At the PBEsol+DMFT level, V2CoOs (space group P4/mmm, no. 123) shows a highest long-lived on-site d-electron moment in the paramagnetic (PM) phase of 0.996 μB and a largest equal-time local magnetic moment of any d shell of 1.862 μB. According to PBEsol+DMFT, Fe5PtPdNi3(110) (space group P4mm, no. 99) (3.7 Å film) has a highest long-lived on-site d-electron moment in the paramagnetic (PM) phase of 2.867 μB and a largest equal-time local magnetic moment of any d shell of 2.987 μB. At the PBEsol+DMFT level, a neutral O interstitial in IrMnO4 (space group I41md) (24-atom cell) shows a highest long-lived on-site d-electron moment in the paramagnetic (PM) phase of 2.942 μB and a largest equal-time local magnetic moment of any d shell of 3.140 μB. According to PBEsol+DMFT, Ta3NbN4O4 (space group C2) has a highest long-lived on-site d-electron moment in the paramagnetic (PM) phase of 0.057 μB and a largest equal-time local magnetic moment of any d shell of 1.438 μB. According to PBEsol+DMFT, NbIr2 (space group P-1) has a highest long-lived on-site d-electron moment in the paramagnetic (PM) phase of 0.069 μB, a largest equal-time local magnetic moment of any d shell of 1.693 μB and a quasiparticle mass enhancement of 1.031. According to PBEsol+DMFT, tetragonal Heusler FeRh2Sn has a highest long-lived on-site d-electron moment in the paramagnetic (PM) phase of 2.858 μB and a largest equal-time local magnetic moment of any d shell of 2.988 μB. According to PBEsol+DMFT, MoSi2-type Ti2Pd(101) (space group I4/mmm, no. 139) (5.9 Å film) has a highest long-lived on-site d-electron moment in the paramagnetic (PM) phase of 0.508 μB, a largest equal-time local magnetic moment of any d shell of 1.768 μB and a quasiparticle mass enhancement of 1.343. At the PBEsol+DMFT level, TiTaB3 (space group Cmcm) shows a highest long-lived on-site d-electron moment in the paramagnetic (PM) phase of 0.033 μB, a largest equal-time local magnetic moment of any d shell of 1.550 μB and a quasiparticle mass enhancement of 1.041.